1. ZrMo2O8 (space group Pmn21), +1.6% biaxial strain in the (001) plane: hybrid DFT (HSE06) theoretical bandgap energy 4.70 eV
2. CaSiN2 (space group I-42d): DFT (LDA) theoretical bandgap energy 3.86 eV; vs lab value: CaSiN2 (orthorhombic, Pbca): optical gap 4.16 eV (powder, diffuse reflection spectrum)
3. LaAl2SiSn (space group No. 156): hybrid DFT (HSE06) theoretical bandgap energy 0.00 eV
4. Cs4HgP2 (space group R-3m): hybrid DFT (HSE06) theoretical bandgap energy 1.35 eV